With PBE+D3, we obtain for aluminum gallium oxide (AlGa3O6) (R3) a hole mass (harmonic mean over directions) of 1.528 m_e.